Task: estimate the DFT-r2SCAN result for Cu_Ir^{×} in HfIrCu4 (F-43m, cubic) (periodic cell with 24 atoms).
Answer: average nearest-neighbor outward relaxation at the defect site 0.001 Å and largest displacement of a host atom 0.052 Å

Q: What does HLE17 give for Cr_Al (next to 8 Al and 4 Ti) in r-TiAl2 (1-in-16 replacement)?
A: The density of electronic states g(E) within roughly 0.4 eV on either side of the Fermi level is 0.551 states/eV per atom.

Task: estimate the DFT-HSE06 result for a (11-20)-oriented Zr2TaMoC4 surface (R3m, rhombohedral) (film thickness 6.4 Å).
Answer: workfunction 3.52 eV

Q: What does DFT-r2SCAN give for a (110)-oriented Ir8Cu surface (I4/mmm, tetragonal) (film thickness 5.7 Å)?
A: The mean nearest-neighbour distance is 2.617 Å, the vertical distance between the film's topmost and bottommost nuclei is 3.625 Å and the min. internuclear distance is 2.608 Å.